Simulation summary

tetragonal B2NP [P-4m2, tetragonal]; PBEsol+D4; cell volume per atom 8.4 Å3/atom